r2SCAN with half a core hole run on low-density a-InGaZnO4 (ρ = 4.75 g/cm³), O atom (neighbours In at 2.08 Å (which has 4 O), In at 2.10 Å (5 O), In at 2.23 Å (5 O), In at 2.56 Å (6 O)), no defects, quench #1, broadening = 1 eV, energy calibrated to expt. ZnO peak (remark: not checked against measurements; a learned potential made the glass) finished: O K-edge absorption intensity at the top of peak 1 of 3 (as a cross section) = 1.27 Mb, oxygen K-edge photoabsorption cross section at peak 2 of 3 = 0.65 Mb, O K-edge XANES peak cross-section (peak 3 of 3) = 0.73 Mb
LAK with a full core hole on r2SCAN geometries run on amorphous In-Ga-Zn oxide (In:Ga:Zn = 3:1:2), O atom (neighbours Zn at 1.92 Å (which has 4 O), Zn at 2.08 Å (4 O), In at 2.17 Å (6 O), In at 2.24 Å (5 O); 1.94 Å from the defect) at an O vacancy (charge +2; the missing O was bonded to 2 In and 1 Zn; nearest metals Zn at 2.0 Å, In at 2.3 Å, In at 2.6 Å, Ga at 3.2 Å and Zn at 3.3 Å), 1 eV broadening, energy scale calibrated to ZnO's measured peak (remark: not checked against measurements; a learned potential made the glass) finished: O K-edge absorption intensity at the top of peak 1 of 3 (as a cross section) = 1.04 Mb, oxygen K-edge photoabsorption cross section at peak 2 of 3 = 0.66 Mb, O K-edge XANES peak cross-section (peak 3 of 3) = 0.39 Mb
LAK with a full core hole on r2SCAN geometries run on amorphous In-Ga-Zn-O (In:Ga:Zn = 2:1:2), O atom (neighbours In at 2.12 Å (which has 5 O), In at 2.16 Å (6 O), In at 2.21 Å (6 O), In at 2.25 Å (7 O)), no defects, quench #1, broadening = 1 eV, energy calibrated to expt. ZnO peak (remark: not checked against measurements; a learned potential made the glass) finished: O K-edge absorption intensity at the top of peak 1 of 3 (as a cross section) = 1.28 Mb, oxygen K-edge photoabsorption cross section at peak 2 of 3 = 0.67 Mb, O K-edge XANES peak cross-section (peak 3 of 3) = 0.43 Mb
r2SCAN with half a core hole run on amorphous In-Ga-Zn oxide (In:Ga:Zn = 1:1:2), O atom (neighbours Ga at 1.84 Å (which has 4 O), Ga at 1.87 Å (5 O), Zn at 2.02 Å (4 O)), defect-free, quenched sample 4, 1 eV broadening, energy scale calibrated to ZnO's measured peak (remark: not checked against measurements; a learned potential made the glass) finished: O K-edge absorption intensity at the top of peak 1 of 3 (as a cross section) = 1.34 Mb, oxygen K-edge photoabsorption cross section at peak 2 of 3 = 0.94 Mb, O K-edge XANES peak cross-section (peak 3 of 3) = 0.68 Mb
r2SCAN with a full core hole run on non-crystalline Ga2O3, O atom (neighbours Ga at 1.85 Å (which has 4 O), Ga at 1.88 Å (4 O), Ga at 1.92 Å (4 O); 2.38 Å from the defect) at an O vacancy (charge +2; the missing O was bonded to 3 Ga; nearest metals Ga at 2.4 Å, Ga at 2.4 Å, Ga at 3.0 Å, Ga at 3.2 Å and Ga at 3.5 Å), spectral broadening 1 eV, measured ZnO peak used as the energy calibration standard (remark: not checked against measurements; a learned potential made the glass; includes a lasting rearrangement of the glass) finished: O K-edge absorption intensity at the top of peak 1 of 3 (as a cross section) = 1.35 Mb, oxygen K-edge photoabsorption cross section at peak 2 of 3 = 0.89 Mb, O K-edge XANES peak cross-section (peak 3 of 3) = 0.41 Mb
LAK with a full core hole on r2SCAN geometries run on amorphous In-Ga-Zn-O (In:Ga:Zn = 4:2:3), O atom (neighbours Zn at 1.95 Å (which has 5 O), In at 2.04 Å (5 O), In at 2.12 Å (6 O); 2.78 Å from the defect) at an O vacancy (charge 0; the missing O was bonded to 4 In; nearest metals In at 2.2 Å, In at 2.2 Å, In at 2.4 Å, In at 2.4 Å and In at 3.1 Å), spectral broadening 1 eV, measured ZnO peak used as the energy calibration standard (remark: not checked against measurements; a learned potential made the glass) finished: O K-edge absorption intensity at the top of peak 1 of 4 (as a cross section) = 0.83 Mb, oxygen K-edge photoabsorption cross section at peak 2 of 4 = 0.71 Mb, O K-edge XANES peak cross-section (peak 3 of 4) = 0.72 Mb, O K-edge XAS intensity at the top of peak 4 of 4 (as a cross section) = 0.49 Mb
r2SCAN with a full core hole run on amorphous In-Ga-Zn-O (In:Ga:Zn = 10:1:1), O atom (of a hydroxyl; neighbours Zn at 2.13 Å (which has 5 O), In at 2.20 Å (6 O), In at 2.28 Å (5 O); H at 1.003 Å; 1.0 Å from the defect) at interstitial H (charge +1; as a hydroxyl; nearest metals Zn at 2.4 Å, In at 2.6 Å, Ga at 2.6 Å, In at 2.7 Å and In at 2.8 Å), spectral broadening 1 eV, measured ZnO peak used as the energy calibration standard (remark: not checked against measurements; a learned potential made the glass) finished: O K-edge absorption intensity at the top of peak 1 of 2 (as a cross section) = 0.91 Mb, oxygen K-edge photoabsorption cross section at peak 2 of 2 = 1.51 Mb
r2SCAN with a full core hole run on non-crystalline In2O3, O atom (neighbours In at 2.11 Å (which has 5 O), In at 2.11 Å (5 O), In at 2.15 Å (5 O), In at 2.30 Å (5 O)), no defects, quench #3, broadening = 1 eV, energy calibrated to expt. ZnO peak (remark: not checked against measurements; a learned potential made the glass) finished: O K-edge absorption intensity at the top of peak 1 of 3 (as a cross section) = 1.33 Mb, oxygen K-edge photoabsorption cross section at peak 2 of 3 = 0.49 Mb, O K-edge XANES peak cross-section (peak 3 of 3) = 0.43 Mb